Relaxed structures from a DFT study of a Si dangling bond (backed by three O) near the interface of SiO2 on Si(001)

They can include metastable forms and reference structures, such as a clean host or a free molecule. Learned potentials proposed many of the starting structures, and made any amorphous part.

A reaction's end (H8O87Si166), relaxed in HSE06:
261
Lattice="12.1738 0 0 0 12.1738 0 -0.3008 0.1299 29.8115" pbc="T T T"
O 0.97 8.328 0.03
O 5.981 6.073 0.131
Si 9.373 11.258 0.134
O 3.823 1.37 0.255
Si 2.464 8.952 0.42
O 10.436 10.111 0.514
Si 2.271 0.914 0.567
Si 4.491 5.55 0.649
Si 5.3 1.905 0.731
Si 7.466 6.619 0.695
Si 11.728 7.683 0.654
Si 7.131 10.567 0.656
Si 11.911 3.909 0.765
Si 9.566 3.29 0.929
O 9.871 0.325 1.024
Si 2.33 10.976 1.708
Si 3.524 7.339 1.834
Si 10.917 9.435 1.948
Si 6.122 0.069 1.957
Si 1.122 2.43 1.968
Si 12.105 5.873 2.004
Si 7.211 8.59 1.955
Si 4.828 3.734 2.082
Si 8.419 4.972 2.062
Si 9.664 1.398 2.243
Si 0.524 10.415 3.188
Si 4.179 11.555 3.168
Si 2.925 3.141 3.327
Si 1.772 6.643 3.272
Si 5.328 8.01 3.253
Si 6.645 4.285 3.426
Si 10.254 5.559 3.406
Si 9.046 9.093 3.35
Si 7.811 0.687 3.459
Si 11.589 1.779 3.464
Si 3.55 1.221 4.573
Si 1.133 8.548 4.558
Si 4.756 9.8 4.646
Si 10.882 3.679 4.702
Si 2.369 4.918 4.732
Si 5.995 6.181 4.652
Si 8.447 10.96 4.687
Si -0.044 12.109 4.739
Si 7.208 2.484 4.803
Si 9.657 7.346 4.778
Si 1.785 0.612 6.027
Si 5.333 1.837 6.03
Si 4.205 5.532 6.047
Si 11.528 7.974 6.031
Si 2.934 9.156 5.986
Si 6.598 10.369 6.023
Si 9.069 3.077 6.086
Si 0.525 4.308 6.053
Si 7.802 6.739 6.068
Si 10.265 11.558 6.06
Si 9.671 1.233 7.403
Si 1.145 2.458 7.372
Si 4.778 3.68 7.386
Si 8.431 4.907 7.417
Si -0.07 6.137 7.396
Si 3.57 7.355 7.386
Si 7.207 8.562 7.417
Si 10.883 9.758 7.427
Si 2.361 10.969 7.387
Si 5.987 12.198 7.384
Si 7.823 0.644 8.735
Si 11.496 1.863 8.743
Si 2.957 3.083 8.741
Si 10.272 5.527 8.749
Si 6.602 4.276 8.759
Si 1.754 6.729 8.75
Si 5.39 7.942 8.772
Si 9.044 9.149 8.775
Si 0.533 10.4 8.761
Si 4.173 11.578 8.75
Si -0.074 0.06 10.115
Si 3.562 1.251 10.091
Si 7.233 2.464 10.113
Si 10.898 3.698 10.104
Si 2.372 4.903 10.111
Si 5.988 6.096 10.131
Si 9.637 7.309 10.133
Si 1.123 8.553 10.091
Si 4.786 9.771 10.116
Si 8.436 11.004 10.098
Si 5.391 1.853 11.442
Si 2.948 9.143 11.437
Si 1.744 0.67 11.477
Si 9.063 3.11 11.461
Si 0.566 4.283 11.468
Si 4.169 5.5 11.515
Si 7.816 6.682 11.503
Si 11.478 7.932 11.452
Si 6.61 10.405 11.456
Si 10.259 11.636 11.45
Si 5.997 0.059 12.822
Si 9.681 1.306 12.816
Si 4.804 3.644 12.843
Si -0.037 6.109 12.802
Si 3.531 7.353 12.844
Si 7.187 8.555 12.775
Si 10.831 9.775 12.756
Si 2.331 10.968 12.757
Si 1.185 2.492 12.886
Si 8.446 4.869 12.912
Si 5.373 7.986 14.15
Si 8.988 9.209 14.103
Si 0.499 10.33 14.075
Si 4.138 11.561 14.116
Si 7.83 0.759 14.153
Si 11.495 1.915 14.206
Si 10.354 5.52 14.179
Si 1.734 6.702 14.236
Si 3.046 3.023 14.28
Si 6.577 4.233 14.268
Si 9.714 7.416 15.419
Si 8.369 11.073 15.422
Si -0.099 12.159 15.401
Si 5.973 6.172 15.473
Si 1.052 8.552 15.541
Si 4.771 9.792 15.528
Si 3.589 1.108 15.611
Si 10.928 3.726 15.633
Si 2.504 4.905 15.593
Si 7.152 2.405 15.737
Si 7.935 6.61 16.636
Si 10.284 11.439 16.702
Si 1.777 0.102 16.789
Si 2.834 9.354 16.802
Si 6.436 10.934 16.755
Si 8.889 3.577 16.877
Si 0.691 4.332 16.929
Si 11.253 8.465 16.866
Si 5.539 1.054 16.974
Si 4.306 5.588 17
O 8.298 5.087 17.11
O 10.745 9.963 17.235
O 2.328 10.824 17.299
O 0.416 5.772 17.628
H 4.792 4.354 17.684
H 10.042 0.147 17.874
O 7.825 7.641 17.893
O 3.071 8.421 18.133
O 1.263 0.755 18.191
O 1.066 3.336 18.168
O 6.867 10.166 18.151
O 9.22 3.136 18.42
O 11.346 7.847 18.371
Si 4.131 7.3 18.654
Si 7.008 8.688 18.803
Si 11.723 6.364 18.853
Si 1.592 2.082 19.031
O 10.387 5.482 19.007
O 5.522 8.085 18.963
Si 4.63 1.347 19.186
O 3.201 2.16 19.236
Si 9.661 4.172 19.593
O 4.397 12.025 19.804
O 3.725 6.651 20.093
O 5.646 2.146 20.164
O 0.425 6.39 20.186
O 7.824 8.842 20.186
O 0.772 1.97 20.427
O 8.403 4.66 20.448
O 10.738 3.404 20.484
H 2.199 11.024 20.502
O 6.075 5.738 20.814
Si 3.501 11.407 21.03
O 10.599 0.856 21.137
O 8.002 1.459 21.083
Si 11.529 2.203 21.167
H -0.168 11.13 21.212
O 8.726 11.138 21.159
Si 4.684 6.36 21.371
Si 6.55 2.029 21.497
Si 7.262 4.929 21.534
Si 8.107 9.689 21.533
Si 9.109 0.439 21.66
Si 0.51 6.979 21.684
O 4.211 10.136 21.718
H 1.208 9.05 21.837
O 1.59 8.156 21.853
O 0.057 10.488 21.889
O 6.73 3.511 22.107
O 11.209 7.506 22.08
O 3.337 0.38 22.169
O 5.03 7.705 22.183
O 4.014 5.236 22.317
O 6.708 9.808 22.314
O 9.162 9.005 22.521
O 5.85 1.075 22.613
O 0.888 5.709 22.611
Si 5.221 9.25 22.592
O 11.77 2.649 22.7
H -0.11 10.93 22.726
O 7.763 5.808 22.797
Si 4.327 1.139 23.189
O 3.905 2.689 23.175
O 9.964 4.565 23.226
Si 10.338 8.19 23.234
O 9.054 0.555 23.275
Si 3.897 4.237 23.577
Si 11.02 3.516 23.844
Si 8.935 5.624 23.891
Si 1.12 5.323 24.15
O 9.672 7.03 24.155
O 11.254 9.102 24.227
O 4.984 9.405 24.196
O 2.486 4.506 24.299
O 11.312 0.205 24.467
Si 9.872 0.935 24.604
O 4.225 0.441 24.656
O -0.057 4.341 24.687
O 5.064 4.515 24.67
O 10.158 2.512 24.768
O 1.163 6.669 25.023
O 1.687 11.97 24.967
O 4.796 7.043 25.165
O 8.39 5.062 25.293
Si 5.426 8.498 25.465
O 7.049 8.497 25.631
Si 0.223 12.127 25.634
Si 3.084 12.264 25.749
Si 11.169 9.334 25.839
O 9.091 0.444 25.906
Si 4.953 5.601 25.864
O 9.585 9.397 26.12
O -0.249 10.71 26.291
Si 1.131 7.356 26.477
O 2.254 8.517 26.524
O 0.317 1.276 26.596
O 11.868 8.1 26.634
Si 8.068 9.258 26.639
O 2.906 1.379 26.72
O 3.305 10.998 26.722
Si 7.75 5.062 26.767
O 3.696 5.199 26.775
O 6.285 5.733 26.753
O 7.478 10.755 26.825
O 4.808 8.977 26.887
O 7.451 3.551 27.228
Si 8.302 12.094 27.196
Si 3.316 9.479 27.266
Si 1.567 1.904 27.472
O 1.757 3.524 27.634
O 1.404 6.18 27.575
O 7.3 1.036 27.768
Si 2.492 4.981 27.815
O 8.727 5.879 27.773
O 8.161 8.469 28.044
Si 7.294 2.506 28.436
O 9.337 11.724 28.379
Si 8.736 7.151 28.808
O 1.296 1.191 28.9
O 3.009 9.398 28.855
H -0.169 4.272 29.166
H 6.042 10.485 29.227
O 5.903 2.573 29.272
O 3.17 5.155 29.279
O 10.26 7.427 29.347
O 8.562 2.804 29.382

A reaction's end (H8O87Si166), relaxed in HSE06:
261
Lattice="12.1738 0 0 0 12.1738 0 -0.3008 0.1299 29.8115" pbc="T T T"
O 0.976 8.327 0.038
O 5.985 6.077 0.134
Si 9.375 11.255 0.142
O 3.828 1.374 0.256
Si 2.469 8.952 0.428
O 10.438 10.107 0.52
Si 2.277 0.917 0.573
Si 5.307 1.914 0.723
Si 4.496 5.554 0.652
Si 7.471 6.621 0.698
Si 11.734 7.68 0.659
Si 7.134 10.566 0.66
Si 11.915 3.908 0.769
Si 9.57 3.291 0.932
O 9.876 0.321 1.031
Si 2.334 10.978 1.712
Si 3.528 7.339 1.841
Si 6.126 0.075 1.952
Si 1.126 2.431 1.974
Si 12.11 5.871 2.009
Si 7.214 8.589 1.959
Si 10.921 9.432 1.953
Si 4.832 3.736 2.082
Si 8.423 4.973 2.064
Si 9.668 1.397 2.246
Si 0.528 10.414 3.19
Si 4.185 11.557 3.168
Si 2.931 3.142 3.33
Si 1.776 6.641 3.277
Si 5.332 8.009 3.257
Si 6.649 4.285 3.427
Si 10.257 5.558 3.408
Si 9.049 9.091 3.353
Si 7.813 0.687 3.459
Si 11.593 1.778 3.467
Si 3.554 1.22 4.573
Si 1.135 8.546 4.56
Si 4.759 9.801 4.646
Si 10.884 3.677 4.704
Si 2.373 4.917 4.735
Si 5.998 6.179 4.654
Si 8.448 10.958 4.687
Si -0.042 12.107 4.741
Si 7.209 2.483 4.803
Si 9.659 7.343 4.78
Si 1.788 0.61 6.026
Si 5.336 1.834 6.03
Si 4.208 5.53 6.049
Si 11.53 7.971 6.032
Si 2.937 9.155 5.985
Si 6.6 10.367 6.023
Si 9.071 3.074 6.086
Si 0.527 4.305 6.054
Si 7.804 6.735 6.069
Si 10.266 11.555 6.059
Si 9.671 1.229 7.401
Si 1.147 2.454 7.371
Si 4.78 3.676 7.386
Si 8.432 4.903 7.417
Si -0.069 6.133 7.396
Si 3.571 7.353 7.386
Si 7.208 8.558 7.416
Si 10.882 9.755 7.426
Si 2.361 10.966 7.387
Si 5.988 12.195 7.383
Si 7.823 0.639 8.734
Si 11.496 1.858 8.74
Si 2.959 3.078 8.739
Si 10.273 5.523 8.748
Si 1.756 6.725 8.748
Si 4.174 11.574 8.749
Si 6.603 4.271 8.758
Si 5.392 7.938 8.77
Si 9.044 9.144 8.775
Si 0.533 10.396 8.759
Si -0.077 0.056 10.112
Si 3.563 1.246 10.089
Si 7.232 2.458 10.111
Si 10.896 3.691 10.099
Si 2.372 4.897 10.107
Si 5.988 6.091 10.129
Si 9.637 7.304 10.132
Si 1.122 8.548 10.087
Si 4.787 9.766 10.113
Si 8.434 10.999 10.097
Si 5.391 1.846 11.443
Si 11.477 7.929 11.45
Si 2.949 9.134 11.43
Si 10.257 11.63 11.448
Si 1.743 0.664 11.471
Si 9.062 3.102 11.458
Si 0.564 4.276 11.459
Si 4.17 5.489 11.511
Si 7.814 6.677 11.501
Si 6.609 10.401 11.457
Si 2.332 10.96 12.746
Si 9.676 1.298 12.814
Si 4.802 3.635 12.845
Si -0.04 6.1 12.792
Si 3.531 7.342 12.835
Si 7.188 8.551 12.772
Si 10.83 9.772 12.756
Si 5.997 12.227 12.825
Si 1.181 2.486 12.878
Si 8.439 4.86 12.905
Si 5.373 7.974 14.141
Si 8.986 9.208 14.103
Si 0.506 10.324 14.067
Si 4.133 11.555 14.111
Si 7.829 0.755 14.16
Si 11.493 1.906 14.197
Si 10.347 5.513 14.165
Si 1.735 6.685 14.222
Si 3.037 3.012 14.275
Si 6.576 4.222 14.27
Si 9.708 7.406 15.407
Si 8.37 11.071 15.431
Si -0.09 12.154 15.395
Si 5.972 6.162 15.469
Si 1.054 8.533 15.52
Si 4.766 9.779 15.513
Si 3.577 1.098 15.609
Si 10.913 3.719 15.616
Si 2.494 4.892 15.588
Si 7.142 2.396 15.749
Si 7.933 6.608 16.633
Si 6.42 10.925 16.742
Si 10.304 11.424 16.693
Si 1.779 0.082 16.795
Si 11.258 8.443 16.845
Si 2.833 9.326 16.784
Si 8.885 3.577 16.88
Si 0.672 4.304 16.91
Si 5.514 1.038 16.976
Si 4.303 5.568 16.989
O 8.301 5.089 17.114
O 10.763 9.943 17.213
O 2.311 10.788 17.293
O 0.403 5.723 17.649
H 4.791 4.331 17.669
H 10.12 0.128 17.873
O 7.83 7.646 17.887
O 1.032 3.255 18.109
O 3.07 8.392 18.114
O 6.843 10.159 18.143
O 1.311 0.68 18.247
O 9.231 3.142 18.421
O 11.356 7.829 18.35
Si 4.136 7.277 18.64
H 7.848 0.173 18.739
H 7.991 0.899 18.663
Si 7.003 8.684 18.797
Si 11.721 6.353 18.861
O 5.522 8.069 18.95
Si 1.586 2.062 19.033
O 10.374 5.496 19.051
Si 4.593 1.325 19.195
O 3.194 2.19 19.233
Si 9.661 4.165 19.613
H 1.648 11.106 19.802
O 4.264 12.009 19.795
O 3.727 6.639 20.08
O 5.638 2.075 20.178
O 0.446 6.415 20.176
O 7.817 8.854 20.18
O 0.768 1.968 20.425
O 10.749 3.398 20.487
O 8.387 4.625 20.46
O 2.034 10.782 20.62
O 6.074 5.753 20.812
Si 3.47 11.378 21.076
O 10.58 0.865 21.157
O 8.007 1.502 21.163
Si 11.528 2.188 21.179
O 8.682 11.164 21.153
Si 4.675 6.359 21.37
H 1.742 8.918 21.38
Si 6.53 2.025 21.526
Si 7.245 4.925 21.538
Si 8.111 9.698 21.528
Si 9.104 0.444 21.693
Si 0.57 7.009 21.669
O 1.76 8.072 21.846
O 4.242 10.149 21.753
O 11.311 7.654 22.037
O 6.663 3.524 22.106
O 3.314 0.364 22.192
O 5.015 7.702 22.188
O 4.005 5.228 22.307
O 6.729 9.772 22.341
O 9.206 9.034 22.486
O 5.829 1.07 22.638
O 0.853 5.741 22.625
Si 5.235 9.237 22.618
O 11.784 2.655 22.704
O 7.76 5.804 22.795
Si 4.304 1.135 23.207
O 3.875 2.682 23.175
O 9.968 4.564 23.2
Si 10.384 8.231 23.209
O 9.046 0.515 23.307
Si 3.88 4.233 23.57
Si 11.015 3.516 23.838
Si 8.955 5.635 23.868
O 9.725 7.033 24.081
Si 1.103 5.334 24.157
O 11.271 9.135 24.226
O 4.996 9.396 24.218
O 2.469 4.515 24.287
O 11.313 0.238 24.491
Si 9.869 0.939 24.62
O 4.224 0.446 24.676
O -0.074 4.351 24.691
O 5.049 4.507 24.663
O 10.13 2.525 24.752
O 1.164 6.676 25.033
O 1.698 11.973 24.991
O 4.806 7.036 25.174
O 8.423 5.103 25.288
Si 5.437 8.488 25.486
O 7.06 8.486 25.647
Si 0.226 12.139 25.636
Si 11.179 9.354 25.837
Si 3.089 12.266 25.775
O 9.089 0.468 25.93
Si 4.954 5.588 25.863
O 9.592 9.397 26.113
O -0.248 10.726 26.306
Si 1.133 7.367 26.485
O 2.262 8.522 26.533
O 0.326 1.288 26.605
O 11.873 8.116 26.633
Si 8.081 9.261 26.645
O 2.917 1.381 26.748
O 6.292 5.707 26.745
O 3.325 10.999 26.742
Si 7.769 5.062 26.757
O 3.697 5.195 26.777
O 7.484 10.756 26.827
O 4.816 8.966 26.906
O 7.488 3.544 27.212
Si 8.301 12.097 27.207
Si 3.326 9.478 27.279
Si 1.57 1.91 27.484
O 1.758 3.531 27.644
O 1.407 6.189 27.582
O 7.293 1.033 27.787
Si 2.493 4.987 27.82
O 8.729 5.882 27.777
O 8.178 8.477 28.053
Si 7.302 2.512 28.432
O 9.335 11.721 28.388
Si 8.743 7.154 28.812
O 1.294 1.2 28.913
O 3.017 9.394 28.867
H -0.164 4.271 29.171
H 6.048 10.481 29.229
O 5.907 2.594 29.266
O 3.174 5.163 29.282
O 8.565 2.808 29.386
O 10.268 7.422 29.353
